Compound, Space group, System, Method, Remark, Result
amorphous SiO2 surface with an OH density of 4.1 nm⁻², -, "reaction O-H* + Ru(C6H6)(chd) → O-Ru(C6H6)(chd·H)* (Ru(C6H6)(chd) = (benzene)(1,3-cyclohexadiene)ruthenium) at a full inhibitor layer of bis(dimethylamino)dimethylsilane (bound by SiMe2(NMe2)2 + H* → SiC4H12N* + C2H7N; 2.1 per nm²), less one molecule per cell,, lateral cell area 1.45 nm², under 10 Pa of gas", transition-state theory on HSE06-D3(BJ)//r²SCAN+rVV10, "not checked against measurements; from a constrained structure, not a true saddle; one patch of a glass that a learned potential made; the reference layer relaxed to a lower form; the slab has a lower form; with estimated vibrations", "Arrhenius activation energy for reaction from the adsorbed state (250 °C) 2.00 eV; log10 k_fwd (k_fwd in s⁻¹, adsorbed reactant) at 250 °C -6.8; log10 of the backward rate constant (s⁻¹) at 250 °C 0.7; log10 of the site-normalized forward reaction rate in s⁻¹ at 250 °C, treating the reaction as irreversible -12.9"
substitutional Ta at the Ru site 2.2 Å below the Ru/Si-terminated (110) surface of CsCl-type RuSi, -, -, rev-vdW-DF2, this method missed its lab check on pure metals, "ΔE_sub (Ta from Ta(s), Ru to Ru(s)) 1.42 eV; segregation energy relative to the equivalent site 4.2 Å below the surface (negative if this site is favored) -0.49 eV"
hexagonal ZrP, P63/mmc, r2SCAN structure, LAK, -, "(ρ₀λ)_a, constant mean free path 21.0 ×10⁻¹⁶ Ω m²; ρλ along the c axis at constant λ 38.1 ×10⁻¹⁶ Ω m²; constant-mean-free-path ρλ (harmonic mean over the three principal axes) 24.7 ×10⁻¹⁶ Ω m²"
TiSi2, Fddd, "Ti-site Nb, a < b < c axis setting", RPBE + defect scattering theory, not checked against measurements, orientationally averaged specific residual resistivity (dilute limit) 1.92 μΩ cm per at.%
gas-phase reaction RhCp(CO)(py) → RhCp(py) + CO, -, py: pyridine, PBE0-D3(BJ), not checked against measurements, ΔH_diss(298 K) of the bond 145.6 kJ mol⁻¹; ΔS_rxn at 298 K and 1 bar 134 J/(mol K)
gas-phase dissociative ionization e⁻ + Y(iPr-fmd) → Y + iPr-fmd⁺ (rearranged) + 2 e⁻, -, "iPr-fmd: N,N'-diisopropylformamidinato", PBE0-D3(BJ)//ωB97X-D3(BJ), not checked against measurements; an atom's spin-orbit lowering may be too small, thermodynamic threshold energy at 0 K 10.19 eV
surface reaction Cp_ad → cyclo[CCHCHCHCH]_ad + H_ad on NiSi(111) terminated by Ni and Si, -, -, harmonic transition-state theory on rev-vdW-DF2, this method missed its lab check on barriers, "log₁₀ of the forward rate constant kf (s⁻¹) at 200 °C -2.6; log₁₀ of the forward rate constant kf (s⁻¹) at 300 °C 0.2; log₁₀ of the forward rate constant kf (s⁻¹) at 400 °C 2.2; log10 of the reverse rate coefficient in s⁻¹ per surface site at 300 °C, for unit coverages of the reacting species 1.6"
bare TiN(100), -, "MoCl5 adsorbed on a full inhibitor layer of butanethiol (bound by BuSH → C4H9S* + ½ H2; 5.6 per nm²), 1.78 nm² cell", transition-state theory on optB88-vdW//r²SCAN+rVV10, "not checked against measurements; the adsorbed precursor is ionized, so this holds only at about one per cell; the reference layer relaxed to a lower form; with estimated vibrations", Arrhenius activation energy of molecular desorption at 400 °C 0.86 eV; log10(k_des/s⁻¹) for molecular desorption at 250 °C 8.6; log10(k_des/s⁻¹) for molecular desorption at 400 °C 10.4; log10(k_des/s⁻¹) for molecular desorption at 550 °C 11.6